Computed values

[DFT-r2SCAN] near-interface Si dangling bond backed by three O, SiO₂ on Si(110), 4.3 Å into the amorphous SiO2 from interface 2, total charge 0, reaction: Si-H + HF → Si-F + H2 (remark: one path at one site in one model; not checked against measurements): TS energy vs. isolated neutral passivated site + HF(g) = 1.25 eV, final-state energy minus the summed energies of the separate neutral passivated site and gas-phase HF molecule = -1.34 eV, reaction energy from isolated reactants to isolated products = -1.45 eV